Q: What does r²SCAN+D3(BJ) give for In3BiSb2Te9 (Cm)?
A: The lattice constant a is 20.72 Å, the lattice constant b is 4.280 Å, the lattice constant c is 14.08 Å, the density is 6.628 g/cm³, the mean distance to the nearest neighbour is 2.954 Å and the β of the conventional cell is 128.7 °.

Q: What does r²SCAN give for Cd substituting for In in InGaF6 (R-3) (1 in 4) (remark: doubtful)?
A: The lattice constant a is 5.094 Å, the lattice constant c is 13.87 Å and the change in volume per atom is 0.037 %.

Task: estimate the HSE06 result for Se substituting for Cl (site 1 of 2) in Rb2ReFCl5 (I4mm) (1 in 20).
Answer: lattice constant a 7.275 Å, lattice constant c 9.759 Å, mean distance from the doped site to its nearest neighbour 2.217 Å and change in volume per atom 0.344 %

Q: What does r²SCAN+D3(BJ) give for Hg3As2Cl2 (P-1)?
A: The lattice constant a is 4.385 Å, the lattice constant b is 5.967 Å and the lattice constant c is 8.346 Å.

Task: estimate the r²SCAN result for Ge(Al) (next to 6 Al, 2 Cu, 2 Ti and 2 W) in Al8CuWTi2 (Amm2) (substitution level 1/24).
Answer: lattice constant a 7.991 Å, lattice constant b 3.877 Å, lattice constant c 11.73 Å, mean distance from the doped site to its 12 nearest neighbours 2.796 Å and change in volume per atom 0.076 %

Q: What does r²SCAN give for Sc(Hf) in BaB2HfO6 (R-3) (substitution level 1/4)?
A: The lattice constant a is 5.176 Å, the lattice constant c is 16.77 Å, the mean distance from the doped site to its 6 nearest neighbours is 2.093 Å and the change in volume per atom is 0.268 %.

Q: What does r²SCAN give for GaAl23Hf9Sc3 (Cm)?
A: The lattice constant a is 9.129 Å, the lattice constant b is 15.81 Å and the lattice constant c is 9.123 Å.

Q: What does HSE06 give for K2RbH2F (I4/mmm)?
A: The lattice constant a is 4.015 Å, the lattice constant c is 16.99 Å, the density is 2.239 g/cm³, the mean distance to the nearest neighbour is 2.811 Å and the shortest distance between two atoms is 2.800 Å.